Calculations on TiFe2Pt8 [C2/m, #12] with r2SCAN meta-GGA yield a μ0M of 0.56 T and a spin polarization at EF of -11 %.